With DFT-LDA, we obtain for a (110) slab of WGeSi (about 9 Å thick) an E_vac − E_F of 4.7 eV.
Calculations on the (001) surface of α-SrSi2 (9.8 Å film) with r²SCAN yield an E_vac − E_F of 3.6 eV.